First-principles data

Crystal & Symmetry & Case & Theory & Result \\
\hline
CdZnGeSe₄ & I-4, tetragonal & -4.5% biaxial strain in the (001) plane, other dimensions held & TASK & mean electron effective mass 0.25 m_e \\
Y₆ScInN₈ & P2/m, monoclinic & - & optB88-vdW & theoretical band gap 0.51 eV \\